DFT results

Q: What does PBEsol give for Sr2MgIn7 in P-4m2?
A: The density of states within about 0.4 eV of the Fermi level is 0.327 states/eV per atom.

Q: What does r2SCAN+D3(BJ)+SOC give for Pd2Te3 in R-3?
A: The density of states within about 0.2 eV of the Fermi level is 0.549 states/eV per atom.

Task: estimate the HSE06 result for K substituting for Na in Na2ThAg2Se4 in C2/m (1 in 8).
Answer: computed widest gap near the Fermi level 2.012 eV and computed gap between filled and empty levels 2.012 eV

Task: estimate the rSCAN result for PtCuAl6 in Pmmm.
Answer: density of states within about 0.4 eV of the Fermi level 0.305 states/eV per atom

Q: What does HSE06 give for neutral interstitial lithium (Li_i) in NaIn2GaF6 in Fm-3m (40-atom simulation cell)?
A: The computed widest gap near the Fermi level is 3.798 eV and the computed gap between filled and empty levels is 0.000 eV.

Task: estimate the r2SCAN+rVV10 result for a sheet of Sb2STe2 in R-3m (1 layer).
Answer: hole mass (harmonic mean over directions) 0.248 m_e

Task: estimate the HISS result for the (010) surface of Ni3Cu in C2/m (6.2 Å film) (remark: doubtful).
Answer: work function 4.2 eV

Task: estimate the HSE06 result for the (11-20) surface of MnCuGa in P-6m2 (4.1 Å film) (remark: doubtful: it includes the strain energy of another functional's geometry).
Answer: surface energy 1.2 J/m²

Q: What does r2SCAN give for cobalt on the copper site (CoCu) (site 2 of 3) in Pd4NiCu3 in P4/mmm (1-in-12 replacement)?
A: The lattice constant a is 4.173 Å, the lattice constant c is 6.055 Å, the mean distance from the doped site to its 8 nearest neighbours is 2.570 Å and the change in volume per atom is 0.133 %.

Task: estimate the HSE06 result for zinc on the silver site (ZnAg) in Ba5Ag2Sn in Fmmm (1-in-8 replacement).
Answer: density of states within about 0.4 eV of the Fermi level 0.791 states/eV per atom

Q: What does r2SCAN give for arsenic on the gold site (AsAu) in Au3Cu in Pm-3m (1-in-24 replacement)?
A: The lattice constant a is 4.014 Å, the mean distance from the doped site to its 12 nearest neighbours is 2.845 Å and the change in volume per atom is 0.131 %.

Q: What does HSE06 give for a neutral Mg vacancy in Ca2Mg3Zn in P63/mmc (36-atom cell)?
A: The density of states within about 0.4 eV of the Fermi level is 0.489 states/eV per atom.

Q: What does PBEsol give for the (010) surface of LaIrAl in Pnma (6.4 Å film)?
A: The density of states within about 0.2 eV of the Fermi level is 0.601 states/eV per atom.

Task: estimate the r2SCAN result for selenium on the tellurium site (SeTe) (site 1 of 2) in mitrofanovite Pt3Te4 (1-in-16 replacement).
Answer: lattice constant a 3.992 Å, lattice constant c 36.94 Å, mean distance from the doped site to its 3 nearest neighbours 2.589 Å and change in volume per atom -0.848 %

Task: estimate the PET-MAD-S 1.6 (machine-learned potential) result for Cd3Zn2Te5 in I-4m2 (remark: without LO-TO splitting).
Answer: highest zone-center phonon 187 cm⁻¹

Task: estimate the HSE06 result for the (010) surface plane of Cu2CdSiSSe3 in Cm (film thickness 4.0 Å).
Answer: electron affinity 3.5 eV